crystal, symmetry, method, theoretical minimum direct band gap [eV], measured
cubic zinc silicate, Fd-3m, DFT-HSE06, 4.58, "Zn2SiO4 (willemite, R-3): band gap 5.4 eV"